Computed values

Formula & Space group & Functional & Density of electronic states g(E) within roughly 0.4 eV on either side of the Fermi level [states/eV per atom] & Spin polarization near the Fermi level [%] & Highest spin moment of any atom [μB] \\
\hline
Hf2TiRuO8 & C2/m & DFT-PBEsol & 0.277 & -88.05 & 1.421 \\